First-principles data

1. (101) face of α-cristobalite (SiO2) bearing 4.9 single silanols (≡Si–OH) per square nanometre, reaction O-W(NtBu)2(NMe2)* + H2O → O-W(NtBu)(NHtBu)(NMe2)(OH)* (addition across a double bond; following O-H* + W(NtBu)2(NMe2)2 → O-W(NtBu)2(NMe2)* + HNMe2; the grafted W is bonded to one O of the surface), 1.63 nm² cell: HSE06-D3(BJ)//r2SCAN+rVV10 theoretical pre-reaction bandgap of the thin slab with surface states included 5.08 eV, vacuum-referenced highest occupied level of the unreacted slab -6.15 eV, slab LUMO energy relative to vacuum before the reaction step -1.07 eV, theoretical thin-slab band gap including surface states at the transition state 3.87 eV, theoretical band gap of the thin slab with adsorbed products (surface states included) 4.00 eV
2. H-terminated Ge(110) (one H per surface Ge atom), etch step (*Ge)(*GeH)2GeF + F2(g) → (*Ge)(*GeH)GeF2 + *GeHF (F2 breaking the Ge-Ge chain bond), 1.36 nm² cell: HSE06-D3(BJ)//r2SCAN+rVV10 (remark: its k-points omit Γ, so the gap may be too wide; the molecule's second half may instead land elsewhere or escape) theoretical thin-slab band gap including surface states with the products adsorbed 2.42 eV